Computed values

When K2ZnSiO4 in Pca21 is calculated with r²SCAN, the shortest Si–O bond length is 1.63 Å, the shortest Zn–O bond length is 1.94 Å and the shortest K–O bond length is 2.61 Å.
We ran r²SCAN on rubidium manganese molybdenum nitride (Rb2MnMoN4) in C2 and found that its local magnetic moment on Mo is 0.13 μB.
We ran r²SCAN on the La-Zn-Al compound LaZn2Al4 in Cmmm and found that its C11 is 116 GPa, its C12 is 71.4 GPa, its C13 is 50.8 GPa, its C22 is 115 GPa, its C23 is 66.8 GPa and its C33 is 117 GPa.
When yttrium magnesium rhodium antimonide (YMgRh4Sb2) in R-3m is calculated with r²SCAN, the Y 4d PDOS per atom integrated over occupied states is 2.0, the barycentre of the filled part of the Y 4d band referenced to the Fermi energy is -2.70 eV, the Rh 4d PDOS per atom integrated over occupied states is 8.6, the barycentre of the filled part of the Rh 4d band referenced to the Fermi energy is -2.66 eV, the Sb 5s PDOS per atom integrated over occupied states is 1.5 and the barycentre of the filled part of the Sb 5s band referenced to the Fermi energy is -10.87 eV.